Calculations on HCO adsorbed on the Mo(321) surface at an ethylbenzene precoverage of 1.2 nm⁻² (1.67 nm² cell, PhEt: ethylbenzene) with rev-vdW-DF2 yield a minimum bond length from adsorbed-species carbon to surface molybdenum of 2.13 angstrom, a minimum bond length from adsorbed-species oxygen to surface molybdenum of 2.08 angstrom, a C-H bond length of the adsorbed species of 1.10 angstrom and a C-O bond length of the adsorbed species of 1.44 angstrom.